Computed values

crystal; case; functional; remark; result
diamond(100)-(2×1), with one H on each dimer atom, after replacing 11.9 H per nm² by F; removal of one surface atom as CF2(g), surface unit cell of 1.01 nm²; rev-vdW-DF2//r2SCAN+rVV10; "not checked against measurements; an upper bound"; energy of removal at the most favourable site found, using surface ligands where any are needed 7.83 eV
monoclinic Ga2O3; Al on the Ga site paired with the O self-interstitial, charge 0, at a 6-fold site of Ga and a 3-fold site of O, C1 symmetry, local vibrational mode: the only one, mainly a stretch of O-O; PBEsol at r2SCAN's lattice; its lab check passed, but had no case like this; harmonic frequency calculated in the 80-atom host supercell with one k-point 985 cm⁻¹